rev-vdW-DF2 gives CCHCHCCCO adsorbed on Mo(111) a minimum adsorbate–surface C–Mo distance of 2.08 Å, a minimum adsorbate–surface O–Mo distance of 2.03 Å, a longest C–C bond in the adsorbed species of 1.46 Å, an adsorbate C–H bond length of 1.10 Å and an adsorbate C–O bond length of 1.35 Å.

rev-vdW-DF2 predicts that CH2C(CH)CH2 adsorbed on Mo/N-terminated β-Mo2N(001) (remark: the program warned about an electronic state) has a minimum adsorbate–surface C–Mo distance of 2.15 Å, a minimum adsorbate–surface H–Mo distance of 2.04 Å, a largest C-H bond length inside the adsorbate of 1.17 Å and a longest C–C bond in the adsorbed species of 1.46 Å.